DFT results

formula; symmetry; system; expt.; theory; remark; formation energy per atom [eV atom⁻¹]
Nb2GeS; Imm2; -; -; PET-OMat-S (machine-learned potential); -; -0.62
α-cadmium indium selenide; -; -; -; DFT (PBE); -; -0.58
WPdGe; P-62m; -; -; PET-OMat-S (machine-learned potential); -; 0.14
lead tin oxide (PbSnO2); Pmm2; -; -; DFT (LDA); doubtful: it includes the strain energy of another functional's geometry; -1.40
Si3Ge3N8; C2; -; -; r2SCAN+rVV10; doubtful: it includes the strain energy of another functional's geometry; -0.74
zirconium platinum silicide (ZrPtSi2); Pmn21; -; -; DFT (PBE); -; -0.71
SnGeBi4S8; C2/m; -; -; r2SCAN+rVV10; doubtful: it includes the strain energy of another functional's geometry; -0.43
tungsten molybdenum telluride (WMoTe4); Pm; -; -; PET-MAD-S 1.6 (machine-learned potential); doubtful: it includes the strain energy of another functional's geometry; -0.18
rhombohedral Bi2Te3; R-3m; -; formation enthalpy = -18.75 kcal/mol (298 K, thermochemical measurement); r2SCAN+D4; -; -0.27
zirconium tin hafnium oxide (ZrSnHf4O12); I222; -; -; DFT (PBE); doubtful: it includes the strain energy of another functional's geometry; -2.92
AlCu; C2/m; -; AlCu (η2, C2/m): formation enthalpy = -39.9 kJ/mol; DFT (PBE); -; -0.14
hafnium titanium telluride (HfTiTe10); Amm2; sheet, 1-layer; -; PET-OMat-S (machine-learned potential); doubtful: it includes the strain energy of another functional's geometry; -0.41
rubidium palladium carbide (Rb2PdC2); P-3m1; -; -; DFT (PBE); doubtful: it includes the strain energy of another functional's geometry; 0.01
IrPtGe2; Pmn21; -; -; DFT (PBEsol); -; -0.47
sodium tantalum niobium oxide (Na2TaNbO6); R3; -; -; DFT (PBE); doubtful: it includes the strain energy of another functional's geometry; -2.62
Ga2In2As3P; Pm; -; -; DFT (PBE); -; -0.28